antifluorite Li2Se; DFT (PBEsol); electron band mass 0.37 m₀
monoclinic ZrO2; DFT (PBE); electron band mass 1.65 m₀
Hg2MgS3 [I-4m2]; DFT (PBEsol); electron band mass 0.08 m₀
HfSiC2 [P3m1]; TASK; electron band mass 0.33 m₀
zircon-type CrCaO4; r2SCAN meta-GGA; electron band mass 1.37 m₀
alpha-Li2O; RPBE; electron band mass 0.52 m₀
ordered In0.5Al0.5P [P-4m2]; DFT (PBEsol); electron band mass 0.34 m₀
ZnSr2N2 [I4/mmm], lattice parameters set to Ca2ZnN2 values; DFT (PBE) (remark: doubtful); electron band mass 1.10 m₀
Ag3RbBr4 [Pm-3m]; r2SCAN meta-GGA; electron band mass 0.24 m₀
GaSrGeH [P3m1]; DFT (PBEsol) (remark: doubtful); electron band mass 0.26 m₀
hexagonal Li3P; DFT (PBE); electron band mass 0.30 m₀
rock salt CaS [Fm-3m], under uniaxial strain of +2% in the [001] direction; PBEsol+D3 (remark: doubtful); electron band mass 0.38 m₀